First-principles data

| Crystal | Space group | Case | Method | Result |
|---|---|---|---|---|
| PdPtZr₆ | Pm-3 | Ti_Zr center, 1 in 24 | HSE06 | average DOS within approximately ±0.4 eV of the Fermi level 0.811 states/eV per atom |
| S₂SnTe₂Zr | P-3m1 | neutral Te_Sn center, 24-atom cell | r2SCAN+D3(BJ) | average DOS within approximately ±0.4 eV of the Fermi level 0.385 states/eV per atom |
| N₆Nb₄TaV | R3 | neutral Va_Ta center, 48-atom cell | BEEF-vdW | average DOS within approximately ±0.4 eV of the Fermi level 0.306 states/eV per atom |
| CoRh₃ | P6₃/mmc | - | PBEsol | average DOS within approximately ±0.4 eV of the Fermi level 1.335 states/eV per atom; spin polarisation of the electronic states near the Fermi level 6.26 %; largest on-site spin moment 1.972 Bohr magnetons |
| Al₅AsN₄ | Cm | C_N center (site 1 of 2), 1 in 12 | r²SCAN | average DOS within approximately ±0.4 eV of the Fermi level 0.036 states/eV per atom |
| C₅Hf₈N₃ | R-3m | neutral V_C center (site 2 of 3), 32-atom cell | HSE06 | average DOS within approximately ±0.4 eV of the Fermi level 0.185 states/eV per atom |
| ω-titanium | - | Bi_Ti center (11-fold site), 1 in 36 | vdW-DF-cx | average DOS within approximately ±0.4 eV of the Fermi level 1.253 states/eV per atom |
| GaRu₂Y₅ | Fmmm | - | PBEsol | average DOS within approximately ±0.4 eV of the Fermi level 0.781 states/eV per atom |
| CGeSi₄ | Imm2 | - | PBEsol | average DOS within approximately ±0.4 eV of the Fermi level 0.062 states/eV per atom |
| AgPt₄ | I4/m | - | HSE06 | average DOS within approximately ±0.4 eV of the Fermi level 0.567 states/eV per atom |
| IrNi₂Rh | P4mm | Al_Ni center (next to 4 Ir and 8 Ni), 1 in 16 | PBEsol | average DOS within approximately ±0.4 eV of the Fermi level 1.507 states/eV per atom; spin polarisation of the electronic states near the Fermi level -2.90 %; largest on-site spin moment 0.124 Bohr magnetons |
| N₂PSnTi₄ | P-6m2 | Zr_Ti center (site 2 of 2), 1 in 16 | PBEsol | average DOS within approximately ±0.4 eV of the Fermi level 0.509 states/eV per atom |
| Ag₅Ga₆Mg | C2/m | neutral V_Ga center (site 2 of 2), 36-atom cell | HSE06 | average DOS within approximately ±0.4 eV of the Fermi level 0.276 states/eV per atom |
| NbW3Se5Te3 | P3m1 | neutral W interstitial, 36-atom cell | HSEsol | average DOS within approximately ±0.4 eV of the Fermi level 0.121 states/eV per atom |
| GaIr₃Si₄Y₂ | P-4m2 | - | HSE12s | average DOS within approximately ±0.4 eV of the Fermi level 0.385 states/eV per atom |
| Ba2AuIn3Al4 | P-4m2 | - | HSE06 | average DOS within approximately ±0.4 eV of the Fermi level 0.286 states/eV per atom |